Calculated properties

r2SCAN+rVV10 predicts that the reaction Mg-O + HF → Mg-F + H-O of one molecule with one Mg-O bond in CaMgSi2O6 in the amorphous state (reaction at one typical 1.97 Å bond, where the attacked Mg has 4 O ligands and the departing O binds 1 Si and 2 Mg at 112° and 125° to that bond) (remark: a learned potential made the glass; other bonds change too; the molecule falls apart with no barrier; the attacked bond doesn't fully break) has a zero-point correction to the reaction energy (from the free gas and the empty glass) of 0.10 eV.

PBEsol on HSE06 geometries gives the (Ge_Al + O_i) complex in alpha-Al2O3 (No. 167) (charge 0, spin 1/2, about C1 symmetry, nucleus: Al with 6 O at 1.82 to 2.13 Å, 1.85 Å from the atom with the most spin) (remark: this charge is never the stable one; the isotropic part lacks core polarization) an isotropic ²⁷Al hyperfine coupling a of -13.4 MHz and an axial ²⁷Al hyperfine coupling b (A∥ = a + 2b) of 0.82 MHz.

LAK on r2SCAN geometries predicts that Ia-3 In2O3 with 9.5×10²⁰ I atoms/cm³ occupying 2.08% of the O positions (periodic neutral impurities, r2SCAN lattice of the undoped host, spin-orbit coupling neglected) (remark: the same calculation in HSE06 missed its lab check) has a Fermi level above the valence band edge of 3.149 eV, a rise of the absorption edge of 1.247 eV, an optical effective mass of the electrons of 0.396 m_e and a unscreened plasma energy of 1.82 eV.

RPBE//rev-vdW-DF2 gives Mo(CH2CHCH2)4 on the (110) surface of molybdenum precovered with 11.4 hydrogen atoms per nm² (in-plane cell area 1.75 nm²) (remark: the same calculation in rev-vdW-DF2 missed its lab check on clean surfaces) an adsorption energy (negative if bound) of 0.75 eV and a change in adsorption energy from the clean surface (positive if weaker) of 1.02 eV.

rev-vdW-DF2//r2SCAN+rVV10 predicts that the reaction AsH2C(CH3)3(g) → AsHC(CH3)3* + H* (dissociative adsorption; AsHC(CH3)3 goes to the In atom and H to the As atom) at two bonded surface atoms (bare In and bare As) on clean InAs(110) surface (A = 1.57 nm² per surface cell) (remark: r2SCAN+rVV10 missed its lab check on barriers) has an activation barrier (from the adsorbed state) of 1.17 eV, a transition-state energy (relative to the separated reactants) of 0.41 eV and a reverse barrier of 1.07 eV.

LAK on r2SCAN geometries gives an O atom (bonded to 2 In and 1 Ga; 3.24 Å from the defect) (the higher in coupling of 2 such) at an O vacancy (charge +2; the missing O was bonded to 1 In and 2 Ga; nearest metals In at 2.4 Å, Ga at 2.9 Å, In at 3.3 Å, Ga at 3.4 Å and Ga at 3.5 Å) in amorphous In-Ga oxide (In:Ga = 1:1) (remark: such values missed their lab check; a learned potential made the glass; includes a lasting rearrangement of the glass) a quadrupole coupling C_Q of ¹⁷O of 5.59 MHz.

r2SCAN meta-GGA gives S diffusion along the coincidence interface of Cu(111) with N-terminated WC-type TaN(0001) (matched at 4:3 surface cells, rotated by 30°, TaN strained by -0.6% and -0.6%) (remark: this method missed its lab check; an idealized interface) a migration barrier of the pair of substitutional S and a vacancy on Cu sites (along [-101]) of 0.88 eV and a migration barrier of the pair of substitutional S and a vacancy on Cu sites (along [1-21]) of 0.88 eV.

PBEsol with a finer k-mesh on r2SCAN+rVV10 geometries predicts that a shorted capacitor of polar (Pca21) ZrO2 (001) between Ti-ended TiN(111) electrodes (8 cation planes thick, rock-salt TiN strained to fit the film, abrupt single-domain model, polarization counted from cubic fluorite, with 1/2 O removed and 1/2 F added for each outermost cation at its top interface, polarized away from the top interface) (remark: the same calculation in HSE06 missed its lab check; a band edge is near the Fermi level in r2SCAN+rVV10, so carriers may spill into the film; electrons in the film probably pin an interface's barrier) has an electron barrier (interface that the polarization points away from) of 0.63 eV, an electron barrier (interface that the polarization points toward) of 0.25 eV, a hole barrier (interface that the polarization points away from) of 3.24 eV and a hole barrier (interface that the polarization points toward) of 3.62 eV.

harmonic transition-state theory on r2SCAN+rVV10//rev-vdW-DF2 gives the reaction Al(CH3)2Cl* → Al(CH3)Cl* + CH3* on Al-terminated Al3Ta(110) precovered with 3.6 N(CH3)2 per nm² (1.4 nm² cell) (remark: the same calculation in rev-vdW-DF2 missed its lab check on clean surfaces' barriers; the layer rearranges into a higher form than its reference, and a lower one may exist; may be too fast, as any rise to the separated fragments isn't counted) a log10 of the forward rate constant in s⁻¹ (200 °C) of 6.2, a log10 of the forward rate constant in s⁻¹ (300 °C) of 7.4, a log10 of the forward rate constant in s⁻¹ (400 °C) of 8.3 and a log10 of the reaction probability per collision from the gas (300 °C, if the layer doesn't block it) of -4.3.

LC-ωPBE-D3(BJ)/SMD//B3LYP-D4 predicts that the aqueous cleavage of the Ti-O bond of Ti(OSiH3)2(OH)-OSiH3 (a cluster model of a silicate of Ti) by H2O2 (keeping its O-O bond) (3 further explicit waters, etchant at 1 mol/L, a path on which the metal first binds the new group) (remark: this method missed its lab check; the metal has fewer neighbors than in many solids, so may react far more easily than its film; the metal may hold too few waters; ωB97M-V's barriers on metals are below measured ones; forms with a further bridge, which can be much lower, were left out) has a Gibbs energy barrier at 25 °C (largest rise from the reactants or any minimum reached first) of 46.7 kJ/mol and a log10 of the Eyring rate per bond in s⁻¹ (25 °C, 1 mol/L of etchant) of 4.6.

RPBE gives P diffusion along the Σ9 (221)[1-10] symmetric tilt grain boundary in fcc Rh (remark: the same calculation in r2SCAN missed its lab check) an activation energy including any defect formation (along [1-10]) of 0.69 eV and an activation energy including any defect formation (along [11-4]) of 2.71 eV.

ωB97M-V/SMD//B3LYP-D4 predicts that the second intermediate in the aqueous cleavage of the Si-O bond of SiF3-OZr(OH)3 (a cluster model of a silicate of Zr) by HF with H3O⁺ (3 further explicit waters, etchant at 1 mol/L, its parts already together, associative path; at this point: adduct) has a Si-O Wiberg bond order (bond to the leaving group) of 0.63, an intrinsic atomic orbital charge on the central Si of 2.06 e and an intrinsic atomic orbital charge on the leaving O of -0.85 e.